r2SCAN gives BeZnS2 [Pmc21] an ion-clamped dielectric constant of 5.20, a min ω_opt(Γ) of 83 cm-1 and a max. Gamma-point phonon frequency (incl. LO/TO splitting) of 623 cm-1.
r2SCAN predicts that CuBa2O2I [Pmmn] has an ion-clamped dielectric constant of 3.69.
r2SCAN predicts that Ta2N3F [C2/m] has an ion-clamped dielectric constant of 6.81, a min ω_opt(Γ) of 71 cm-1 and a max. Gamma-point phonon frequency (incl. LO/TO splitting) of 1009 cm-1.
r2SCAN gives LuNaO2 [C2/c] an ion-clamped dielectric constant of 3.52, a min ω_opt(Γ) of 89 cm-1 and a max. Gamma-point phonon frequency (incl. LO/TO splitting) of 589 cm-1.
HSE06+D3 predicts that Hg3PbNa2Cl12 [C2/m] has an ion-clamped dielectric constant of 3.16, a min ω_opt(Γ) of 21 cm-1 and a max. Gamma-point phonon frequency (incl. LO/TO splitting) of 353 cm-1.
r2SCAN predicts that ZnRaOTe [Cmcm] has an ion-clamped dielectric constant of 5.85, a min ω_opt(Γ) of 30 cm-1 and a max. Gamma-point phonon frequency (incl. LO/TO splitting) of 561 cm-1.
r2SCAN predicts that CaTlI3 [Pnma] has an ion-clamped dielectric constant of 4.52.
r2SCAN gives Sc2ZnO4 [Fd-3m] an ion-clamped dielectric constant of 4.15, a min ω_opt(Γ) of 117 cm-1 and a max. Gamma-point phonon frequency (incl. LO/TO splitting) of 673 cm-1.